First-principles data

| crystal | symmetry | functional | result | experiment |
|---|---|---|---|---|
| hexagonal Xe (xenon) | P6_3/mmc, hexagonal | GW (G0W0@r2SCAN) | calculated energy gap 9.79 eV | Xe (solid, Fm-3m): band gap = 9.32 eV (4.2 K, exciton absorption series limit) |
| tetragonal Sr2YO3F | P4/nmm, tetragonal | HSE06 | calculated Eg (direct) 4.615 eV | - |
| hexagonal SnNbMo2S8 | P-6m2, hexagonal | rev-vdW-DF2 | cell volume per atom 19.3 Å3/atom | - |
| rock-salt InP | Fm-3m | MS2 | DOS within ~0.2 eV of EF 0.510 states/eV per atom; Fermi velocity averaged over the Fermi surface 7.001 10⁵ m/s | - |